Computed values

Task: estimate the hybrid DFT (HSE06) result for tetragonal CaScTiPt2(100) surface (space group I-4m2) (6.6-Å-thick slab).
Answer: density of states within about 0.2 eV of the Fermi level 0.703 states/eV per atom

Task: estimate the DFT (PBEsol) result for tetragonal VPd7(100) surface (space group I4/mmm) (9.7-Å-thick slab).
Answer: density of states within about 0.2 eV of the Fermi level 1.020 states/eV per atom, spin polarisation near the Fermi level 21.34 % and largest spin moment on one atom 0.920 μB

Task: estimate the DFT (PBEsol) result for tetragonal ScZr5Zn4 (space group P4/mmm).
Answer: density of states within about 0.2 eV of the Fermi level 0.758 states/eV per atom, shear modulus (Hill average) 37.80 GPa, Young's modulus (Hill average) 101.0 GPa, elastic constant C11 135.8 GPa, elastic constant C12 80.26 GPa and elastic constant C13 93.36 GPa

Task: estimate the DFT (r2SCAN) result for hexagonal SrHg3 (space group P63/mmc).
Answer: density of states within about 0.2 eV of the Fermi level 0.470 states/eV per atom

Q: What does WC give for rhombohedral ZrTi6Ge4(0001) surface (space group R-3m) (14.0-Å-thick slab)?
A: The density of states within about 0.2 eV of the Fermi level is 1.146 states/eV per atom.

Task: estimate the r2SCAN+SOC result for tetragonal YIrSi3(100) surface (space group I4mm) (6.2-Å-thick slab).
Answer: density of states within about 0.2 eV of the Fermi level 0.355 states/eV per atom

Task: estimate the DFT (PBEsol) result for a slab cut parallel to the (001) plane of ScZr2Fe (ca. 8 Å thick, in the ordered crystal's own setting).
Answer: density of states within about 0.2 eV of the Fermi level 1.409 states/eV per atom

Task: estimate the TASK result for tetragonal Pt3AuZn2 (space group P4/mmm).
Answer: density of states within about 0.2 eV of the Fermi level 0.282 states/eV per atom